SiF2CH3* dissociation into CH3* and SiF2* on W(110) by r²SCAN+rVV10//rev-vdW-DF2 (remark: the same calculation in rev-vdW-DF2 missed its lab check) → activation barrier from the adsorbed reactant 0.58 eV
scission of surface-bound CoH(PF2)(PF3) into surface-bound CoH(PF2) and PF3 on the Al/Co termination of CoAl(110) by RPBE//rev-vdW-DF2 (remark: an earlier saddle may be higher) → activation barrier from the adsorbed reactant 1.04 eV
the reaction Sc(Me-amd)2* → Sc(CH3NC(CH3)NCH2)(Me-amd)* + H* on Al/Sc-terminated Al3Sc(111), Me-amd: N,N'-dimethylacetamidinate by RPBE//rev-vdW-DF2 → activation barrier from the adsorbed reactant 1.08 eV
SiFCH3* dissociation to SiCH3* + F* on Ni-terminated δ-Ni2Si(100) (cell axes ordered b < a < c) by optB88-vdW//rev-vdW-DF2 (remark: the same calculation in rev-vdW-DF2 missed its lab check) → activation barrier from the adsorbed reactant 0.74 eV